According to DD-RSH-CAM, Pt_In in cubic indium monoarsenide [F-43m] has a r_min(Pt–As), charge state q = +1 of 2.41 Å, a displacement of Pt from the lattice site in charge state +1 of 0.16 Å, a r_min(Pt–As), charge state q = 0 of 2.43 Å and a displacement of Pt from the lattice site in charge state 0 of 0.10 Å.